Simulation summary

## ordered Cs0.4Li0.6At in C2/m, #12
PET-MAD-S 1.6 (machine-learned potential) results
remark: doubtful: it relaxed to a cell whose proportions differ from the given one's by over 8%; without LO-TO splitting
highest zone-center phonon: 286 cm⁻¹

## Hf3Te2 in I4/mmm, #139
HSE06+D3(BJ) results
density of states within about 0.4 eV of the Fermi level: 0.377 states/eV per atom